Formula  Symmetry  Case  Functional  Remark  Isotropic ²⁹Si hyperfine coupling a [MHz]  Axial ²⁹Si hyperfine coupling b (A∥ = a + 2b) [MHz]
4H-silicon carbide  -  interstitial O complexed with a Ti-on-Si substitution, 4H polytype, charge +1, spin 1/2, on the quasi-cubic site of Si, about Cs symmetry, nucleus: Si with 4 C at 1.84 to 1.88 Å, 1.84 Å from the atom with the most spin, mean of 2 alike  DFT-HSE06  the isotropic part lacks core polarization  23.6  -0.67
diamond cubic Si  Fd-3m  interstitial Ca, charge 0, spin 1, about C3v symmetry, nucleus: Si with 4 Si at 2.31 to 2.49 Å and 1 Ca at 2.56 Å, 2.56 Å from the atom with the most spin, mean of 3 alike  PBEsol on HSE06 geometries  probably depends on the cell's size; the isotropic part lacks core polarization  -38.8  -0.51